First-principles data

An O atom (neighbours Ga at 1.90 Å (which has 3 O), Zn at 1.99 Å (4 O), Ga at 2.14 Å (5 O), Zn at 2.15 Å (4 O); 5.56 Å from the defect) at an O vacancy holding one H (charge 0; as H on metal; the missing O was bonded to 2 Ga and 1 Zn; nearest metals Ga at 1.8 Å, Ga at 1.8 Å, Zn at 2.2 Å, Ga at 3.0 Å and Zn at 3.1 Å) in a-GaZnO (Ga:Zn = 2:1) was studied in r2SCAN meta-GGA (remark: not checked against measurements; a learned potential made the glass; this form is never the stable one in HSE06), where its ¹⁷O isotropic hfcc equals -46.9 MHz, its principal ¹⁷O hyperfine coupling constant of smallest magnitude equals -36.7 MHz, its ¹⁷O hyperfine principal value (intermediate in magnitude) equals -36.9 MHz and its principal ¹⁷O HFCC (largest in magnitude) equals -67.0 MHz.
An O atom (neighbours Ga at 1.82 Å (which has 3 O), Ga at 1.88 Å (4 O), Ga at 2.19 Å (5 O); 2.92 Å from the defect) at an O vacancy (charge +1; the missing O was bonded to 3 Ga; nearest metals Ga at 1.6 Å, Ga at 1.8 Å, Ga at 2.1 Å, In at 3.1 Å and Ga at 3.6 Å) in a-InGaO (In:Ga = 1:2) was studied in r2SCAN meta-GGA (remark: not checked against measurements; a learned potential made the glass; it may ionize in a larger cell; this form is never the stable one in HSE06), where its ¹⁷O isotropic hfcc equals -50.9 MHz, its principal ¹⁷O hyperfine coupling constant of smallest magnitude equals -40.5 MHz, its ¹⁷O hyperfine principal value (intermediate in magnitude) equals -40.9 MHz and its principal ¹⁷O HFCC (largest in magnitude) equals -71.3 MHz.
An O atom (neighbours Ga at 1.87 Å (which has 4 O), Ga at 1.90 Å (5 O), In at 2.16 Å (3 O); 2.65 Å from the defect) at an O vacancy with one H 2.3 Å away (charge 0; as H on metal; the missing O was bonded to 2 In and 1 Ga; the metals nearest to the vacant site are Ga at 1.7 Å, In at 1.8 Å, In at 2.5 Å, Ga at 2.9 Å and Zn at 3.1 Å) in amorphous In-Ga-Zn oxide (In:Ga:Zn = 2:3:1) was studied in HSE06 on r2SCAN geometries (remark: not checked against measurements; a learned potential made the glass; this form is never the stable one in HSE06), where its ¹⁷O isotropic hfcc equals -64.3 MHz, its principal ¹⁷O hyperfine coupling constant of smallest magnitude equals -57.5 MHz, its ¹⁷O hyperfine principal value (intermediate in magnitude) equals -57.6 MHz and its principal ¹⁷O HFCC (largest in magnitude) equals -77.9 MHz.
Within LAK on r2SCAN geometries, an O atom (neighbours Ga at 1.85 Å (which has 2 O), Zn at 2.00 Å (4 O), In at 2.20 Å (6 O), In at 2.36 Å (6 O); 3.06 Å from the defect) at an O vacancy holding one H (charge 0; as H on metal; the missing O was bonded to 2 In and 1 Ga; nearest metals Ga at 1.7 Å, In at 2.0 Å, In at 2.4 Å, Ga at 3.3 Å and Zn at 3.4 Å) in InGaZnO4 (amorphous, quench rate = 3 K/ps) (remark: not checked against measurements; a learned potential made the glass; it may ionize in a larger cell; this form is never the stable one in HSE06) is found to have a ¹⁷O isotropic hfcc of -50.0 MHz, a principal ¹⁷O hyperfine coupling constant of smallest magnitude of -40.5 MHz, a ¹⁷O hyperfine principal value (intermediate in magnitude) of -40.8 MHz and a principal ¹⁷O HFCC (largest in magnitude) of -68.8 MHz.